Simulation summary

* silver perrhenate (AgReO4) (#88), (001) surface, 14.5 Å film: PW91 (remark: doubtful: it includes the strain energy of another functional's geometry) surface energy 0.21 J/m²
* GaCsSe3 (#14), (010) surface, 12.8 Å film: vdW-DF-cx (remark: doubtful: it includes the strain energy of another functional's geometry) surface energy 0.23 J/m²
* Ni2FeMn (#123), (110) surface, 7.4 Å film: DFT (PBE) surface energy 1.98 J/m²
* B20 PtAl (P213), (001) surface, 7.4 Å film: MEAM (force field) surface energy 1.26 J/m²
* wurtzite HgTe (P63mc), (10-10) surface, 4.0 Å film: DFT (PBEsol) surface energy 0.15 J/m²
* BiBa2Sb2 (#71), (001) surface, 5.0 Å film: DFT (PBEsol) surface energy 0.73 J/m²
* BeGeAs2 (#160), (11-20) surface, 3.8 Å film: PW91 (remark: doubtful: it includes the strain energy of another functional's geometry) surface energy 0.56 J/m²
* AlCo2Ta (#123), (110) surface, 9.8 Å film: DFT (PBE) (remark: doubtful: it includes the strain energy of another functional's geometry) surface energy 2.48 J/m²
* PdCoSi2 (#11), (010) surface, 4.9 Å film: DFT (PBE) surface energy 1.67 J/m²
* Cu3Au-type LiAu3, (111) surface, 9.2 Å film: r2SCAN+D3(BJ) (remark: doubtful: it includes the strain energy of another functional's geometry) surface energy 1.21 J/m²
* ordered W0.5Mo0.5 (#65), (010) surface, 4.5 Å film: optB88-vdW (remark: doubtful: it includes the strain energy of another functional's geometry) surface energy 3.10 J/m²
* sodium ferrite (NaFeO2) (#166), (11-20) surface, 7.1 Å film: DFT (r2SCAN) (remark: doubtful: it includes the strain energy of another functional's geometry) surface energy 0.90 J/m²
* CuTa (#166), (10-10) surface, 4.8 Å film: DFT (PBE) surface energy 1.82 J/m²
* Al6Co (#71), (110) surface, 11.3 Å film: DFT (PBEsol) (remark: doubtful: it includes the strain energy of another functional's geometry) surface energy 1.11 J/m²
* ZrO2 (Pca21), (100) surface, 10.5 Å film: MACE-MPA-0+D3(BJ) (machine-learned potential) (remark: doubtful: the cells may differ in a second way, such as a distortion that only some of them made, so their differences needn't come from the stated change) surface energy 1.40 J/m²; vs lab value: ZrO2 (phase not stated): mean surface energy = 0.6 J/m²
* SnKCsCl6 (#216), (110) surface, 11.1 Å film: DFT (PBE) surface energy 0.06 J/m²
* SnMnCu2 (#63), (001) surface, 8.6 Å film: DFT (r2SCAN) (remark: doubtful: it includes the strain energy of another functional's geometry) surface energy 0.87 J/m²
* Ti2Ag (I4/mmm), (001) surface, 5.9 Å film: DFT (r2SCAN) (remark: doubtful: it includes the strain energy of another functional's geometry) surface energy 2.90 J/m²
* B2 TiRu (#221), (110) surface, 6.5 Å film: r2SCAN+rVV10 (remark: doubtful: it includes the strain energy of another functional's geometry) surface energy 3.13 J/m²
* rutile germania, (001) surface, 11.6 Å film: DFT (r2SCAN) (remark: doubtful: it includes the strain energy of another functional's geometry) surface energy 2.38 J/m²
* MgTe3 (#113), (100) surface, 15.5 Å film: PET-OMat-S (machine-learned potential) (remark: doubtful: the cells may differ in a second way, such as a distortion that only some of them made, so their differences needn't come from the stated change) surface energy -0.22 J/m²
* indium phosphide (InP), (110) surface, 12.5 Å film: SevenNet-0+D3(BJ) (machine-learned potential) surface energy 0.75 J/m²; vs lab value: surface energy = 0.86 J/m² ((110) face, fracture surface energy)
* Heusler LiAg2Sn (Fm-3m), (110) surface, 4.6 Å film: PBE+D2 (remark: doubtful: it includes the strain energy of another functional's geometry) surface energy 1.23 J/m²
* L12 Pt3V, (111) surface, 8.9 Å film: DFT (PBE) (remark: doubtful: it includes the strain energy of another functional's geometry) surface energy 1.62 J/m²
* β-nickel monoaluminide, (110) surface, 18.2 Å film: PW91 (remark: doubtful: it includes the strain energy of another functional's geometry) surface energy 1.48 J/m²
* SrZrO2 (R3m), (11-20) surface, 5.5 Å film: DFT (PBEsol) surface energy 0.52 J/m²
* InGa2Sb3 (#156), (11-20) surface, 4.4 Å film: DFT (PBEsol) surface energy 0.41 J/m²
* Co2CaAs2 (#139), (100) surface, 8.0 Å film: DFT (LDA) (remark: doubtful: it includes the strain energy of another functional's geometry) surface energy 1.31 J/m²
* In2GaAlSb4 (R3m), (11-20) surface, 4.6 Å film: revPBE (remark: doubtful: it includes the strain energy of another functional's geometry) surface energy 0.28 J/m²
* B2 ruthenium aluminide, (110) surface, 10.5 Å film: MACE-MPA-0 (machine-learned potential) surface energy 2.30 J/m²
* InPtLa (#189), (10-10) surface, 6.6 Å film: MACE-MPA-0 (machine-learned potential) surface energy 0.98 J/m²
* Mo3W2Nb (#12), (100) surface, 14.2 Å film: DFT (PBEsol) surface energy 4.01 J/m²